At the HSE06 level, interstitial hydrogen close to the interface between pseudomorphic Al0.5Ga0.5N and GaN(0001) (5.3 Å into the GaN from interface 1, the Ga face, (0001), of GaN against Al0.5Ga0.5N, bonded to 1 N at charge +1, bonded to 3 Ga at charge -1, Fermi level at the VBM of GaN, against H2 molecules) (remark: one site in one model; its depth differs with its charge; not checked against measurements) shows a formation energy of the +1 charge state of -0.77 eV.
According to r2SCAN+rVV10//rev-vdW-DF2, CH3CHOH on C2H5-precovered Ru(0001) (4.9 C2H5/nm²) (surface cell area 1.02 nm²) (remark: the same calculation in rev-vdW-DF2 missed its lab check on clean surfaces; the layer has a lower arrangement that the search missed; the search may have missed a lower arrangement of the layer) has an energy of formation from CH4(g), H2O(g) and H2(g) of 1.79 eV and an adsorption energy relative to that on the clean surface (positive = destabilized) of 0.55 eV.
According to RPBE//rev-vdW-DF2, SiCl/TaSi2(10-12) (Si-terminated, Si precoverage 11.8 nm⁻²) (surface cell area 1.53 nm²) (remark: the same calculation in rev-vdW-DF2 missed its lab check on clean surfaces; the surface itself rearranges; the layer rearranges into a higher form than its reference, and a lower one may exist) has an energy of formation from SiH4(g), HCl(g) and H2(g) of -0.93 eV and an adsorption energy relative to that on the clean surface (positive = destabilized) of 0.14 eV.
According to rev-vdW-DF2, COOH adsorbed on Rh(211) precovered with 5.6 Cl per nm² (1.07 nm² cell) (remark: this method missed its lab check on clean surfaces; the layer rearranges into a higher form than its reference, and a lower one may exist) has an energy of formation from H2O(g), CH4(g) and H2(g) of 1.69 eV and an adsorption energy relative to that on the clean surface (positive = destabilized) of 0.73 eV.
According to optB88-vdW//rev-vdW-DF2, AlHI on the (101) face of Al/Cu-terminated θ-CuAl2 (remark: the same calculation in rev-vdW-DF2 missed its lab check) has an E_form (ref. Al(s), HI(g)) of -1.70 eV.
At the PBEsol on r2SCAN geometries level, a neutral missing palladium atom (v_Pd) in Pd2Si [P-62m, no. 189] (chemical potentials bounded by the elemental phases or spontaneous vacancy formation, competing compounds not considered) (remark: not checked against measurements) shows an E_f (Pd-rich) of 1.71 eV and an E_f (Si-rich) of 0.57 eV.
At the HSE06 (relaxed in HSE06) level, fluorine substituting for oxygen in amorphous InGaZnO4 generated with a cooling rate of 270 K/ps (EF = E_CBM, chemical potentials from ½F2 and ½O2, O site with Ga–O bonds of 1.88 and 2.22 Å and In–O bonds of 2.18 and 2.30 Å before substitution) (remark: a learned potential made the glass; not checked against measurements; one site in one model; may include the glass's own relaxation; includes a lasting rearrangement of the glass) shows an energy required to form the defect in charge state -1 of -0.46 eV.
According to HSE06, interstitial H near the GeO2/Ge(001) interface (depth 0.3 Å in amorphous GeO2 measured from interface 1, 1 O bonds in the +1 charge state, 1 Ge bonds in the -1 charge state, EF at VBM(Ge), chemical potential from isolated H2) (remark: one site in one model; includes a wider rearrangement of the stack; the H stays a proton, with its electrons on the stack's own atoms; not converged with the cell's size; not checked against measurements) has a formation energy of the 0 charge state of 1.31 eV.
According to r2SCAN+rVV10//rev-vdW-DF2, SiCH3(ads) on Pt(111) (remark: the same calculation in rev-vdW-DF2 missed its lab check) has an energy of formation from CH4(g), SiH4(g) and H2(g) of -2.59 eV.
At the HSE06 level, a near-interface Si vacancy, HfO2/SiO2 on (001) Si (SiO2 on the upper Si(001) face, interface 1, 1.7 Å into the Si, site with 4 Si bonds, EF = E_VBM(Si), μ from Si) (remark: one site in one model; includes a wider rearrangement of the stack; not converged with the cell's size; not checked against measurements) shows a formation energy of the -2 charge state of 5.36 eV.
According to HSE06, O interstitial near the amorphous Al2O3/amorphous In3GaZn2O8 interface (2.2 Å into the amorphous Al2O3 from interface 1, bonded to 1 Al + 1 In + 1 O at charge +2, bonded to 2 Al + 1 In at charge -2, Fermi level at the VBM of amorphous In3GaZn2O8, against O2 molecules) (remark: one site in one model; not checked against measurements) has a formation energy of the +2 charge state of 0.08 eV, a formation energy of the +1 charge state of 0.08 eV and a formation energy of the 0 charge state of 1.25 eV.
At the HSE06 level, interstitial H near the HfO2/GaAs(110) interface (5.4 Å into the amorphous HfO2 from interface 1, the upper (110) face of GaAs against HfO2, bonded to 1 O at charge +1, bonded to 2 Hf at charge -1, Fermi level at the VBM of GaAs, against H2 molecules) (remark: one site in one model; not checked against measurements) shows a formation energy of the +1 charge state of 0.45 eV and a formation energy of the -1 charge state of 0.72 eV.
At the r²SCAN level, a Si vacancy defect near the (001) Si/Al2O3 interface (1.8 Å into the Si from interface 2, the lower (001) face of Si against Al2O3, at a site bonded to 4 Si, Fermi level at the VBM of Si, against Si) (remark: one site in one model; includes a wider rearrangement of the stack; not checked against measurements) shows a formation energy of the +1 charge state of 2.83 eV.
According to HISS, N on O's site near the interface of amorphous Al2O3 on amorphous InGaZnO4 (2.7 Å into the amorphous InGaZnO4 from interface 2, at a site bonded to 1 Ga + 2 In + 1 Zn, Fermi level at the VBM of amorphous InGaZnO4, against N2 molecules and O2 molecules) (remark: one site in one model; a nearby site is lower; a lower state of another sort isn't counted; includes a wider rearrangement of the stack; an unsure charge correction; not checked against measurements) has a formation energy of the +3 charge state of -3.10 eV.
According to HISS, an O vacancy in the interfacial region between Al2O3 and the In-terminated InP(001) substrate (5.8 Å into the amorphous Al2O3 from interface 1, the upper cation-terminated (001) face of InP against Al2O3, at a site bonded to 3 Al, Fermi level at the VBM of InP, against O2 molecules) (remark: one site in one model; not checked against measurements) has a formation energy of the +1 charge state of 4.85 eV and a formation energy of the 0 charge state of 6.97 eV.
According to r²SCAN, interstitial O near the interface of Al2O3 on cation-terminated In0.5Ga0.5As(001) (0.7 Å into the In0.5Ga0.5As from interface 2, the lower cation-terminated (001) face of In0.5Ga0.5As against Al2O3, bonded to 1 Al + 1 Ga + 1 In at charge 0, bonded to 1 Al + 1 Ga at charge -2, Fermi level at the VBM of In0.5Ga0.5As, against O2 molecules) (remark: one site in one model; the defect moves or rebonds away from this site; not converged with the cell's size; not checked against measurements) has a formation energy of the -2 charge state of -0.43 eV.
At the r²SCAN level, Al_Zn point defect close to the interface of amorphous Al2O3 on amorphous InGaZn4O7 (2.4 Å into the amorphous InGaZn4O7 from interface 2, at a site bonded to 4 O, Fermi level at the VBM of amorphous InGaZn4O7, against fcc Al and hcp Zn) (remark: one site in one model; not checked against measurements) shows a formation energy of the +1 charge state of -5.18 eV.
According to HSE06, interstitial H near the Si2N2O/Si(001) interface (d = 1.3 Å into Si, interface 2, q = +1: bonded to 2 Si, q = -1: bonded to 1 Si, EF at VBM of Si, referenced to H2 molecules) (remark: one site in one model; not checked against measurements) has a formation energy of the +1 charge state of 0.19 eV, a formation energy of the 0 charge state of 1.05 eV and a formation energy of the -1 charge state of 2.01 eV.
At the r2SCAN+rVV10//rev-vdW-DF2 level, SiHCl2* on CoSi2(111) (Si-terminated) with 9.0 Cl per nm² pre-adsorbed (surface cell area 1.12 nm²) (remark: the same calculation in rev-vdW-DF2 missed its lab check on clean surfaces; may include a further rebuilding of the surface) shows an energy of formation from HCl(g), SiH4(g) and H2(g) of -1.30 eV and an adsorption energy relative to that on the clean surface (positive = destabilized) of 1.51 eV.
According to rev-vdW-DF2, Hf(NH2)CpCl3 adsorbed on Hf/N-terminated HfN(100) (remark: this method missed its lab check) has a formation energy with Hf(s), CH4(g), HCl(g), NH3(g) and H2(g) as reference species of -4.29 eV.
At the HISS level, interstitial O near SiO2 on Si-strained Si0.75Ge0.25(001) (0.8 Å into the Si0.75Ge0.25 from interface 2, bonded to 2 Si at charge 0, bonded to 2 Si at charge -2, Fermi level at the VBM of Si0.75Ge0.25, against O2 molecules) (remark: one site in one model; its rebonding leaves an atom further out short of a bond; not checked against measurements) shows a formation energy of the -1 charge state of 0.40 eV and a formation energy of the -2 charge state of 1.17 eV.
At the HISS level, O_i near the o-Hf0.5Zr0.5O2(100)/a-SiO2 interface (0.1 Å into the orthorhombic Hf0.5Zr0.5O2 from interface 1, bonded to 2 Hf + 1 Zr at charge +1, bonded to 1 Hf + 1 Si + 1 Zr at charge -2, Fermi level at the VBM of orthorhombic Hf0.5Zr0.5O2, against O2 molecules) (remark: one site in one model; the defect moves or rebonds away from this site; not checked against measurements) shows a formation energy of the +1 charge state of -1.38 eV, a formation energy of the 0 charge state of 0.97 eV, a formation energy of the -1 charge state of 4.28 eV and a formation energy of the -2 charge state of 6.44 eV.
At the RPBE//rev-vdW-DF2 level, CH3O* on Ir(211) at an acac precoverage of 1.6 nm⁻² (1.82 nm² cell, acac: acetylacetonate) (remark: the same calculation in rev-vdW-DF2 missed its lab check on clean surfaces; the layer has a lower arrangement that the search missed; the search may have missed a lower arrangement of the layer) shows an energy of formation from CH4(g), H2O(g) and H2(g) of 1.11 eV.
At the HSE06 level, a near-interfacial germanium vacancy in a SiO2/Si0.5Ge0.5 heterostructure ((001) orientation, Si0.5Ge0.5 strained to match Si) (6.4 Å inside the Si0.5Ge0.5 at interface 1, a site bonded to 2 Ge and 2 Si, Fermi level at Si0.5Ge0.5 VBM, with Ge as reservoir) (remark: one site in one model; a nearby site is lower; a lower state of another sort isn't counted; not checked against measurements) shows a formation energy of the +1 charge state of 3.81 eV, a formation energy of the 0 charge state of 3.44 eV, a formation energy of the -1 charge state of 3.63 eV and a formation energy of the -2 charge state of 4.13 eV.